{"compound": "amorphous-phase InGaZnO₄", "system": "O atom (bonded to 3 In and 1 Zn; 3.08 Å from the defect) at interstitial H (charge +1; as a hydroxyl; nearest metals Ga at 2.3 Å, Zn at 2.6 Å, In at 2.8 Å, In at 2.9 Å and In at 3.0 Å)", "method": "HSE06 on r2SCAN geometries", "remark": "such values missed their lab check; a learned potential made the glass; includes a lasting rearrangement of the glass", "¹⁷O quadrupole coupling C_Q (eQV_zz/h) [MHz]": -1.68}